Computed values

Formula	Space group	System	Theory	Calculated band gap [eV]
GeSi2	P-3m1, no. 164	at a pressure of 1 GPa	ωB97X	5.3